Compound, Symmetry, Theory, Modulus of rigidity (G) [GPa], E [GPa], Poisson's ratio σ, Calculated density [g/cm3], Bulk modulus −V(∂P/∂V) [GPa], A^U
MoFe₂ Laves phase, "P6₃/mmc, No. 194", r2SCAN, 107, 273, 0.28, 8.81, 203, 0.02